Calculated properties

SnGe2C [R3m], at 4 GPa by DFT-r2SCAN -> ΔV/V_0 -3.894 %
TaVCu6Zn4 [I4/mmm], under 15 GPa pressure by DFT-r2SCAN -> ΔV/V_0 -7.933 %
ordered Ga0.25Al0.75N [P3m1], under 5 GPa pressure by DFT-r2SCAN -> ΔV/V_0 -2.269 %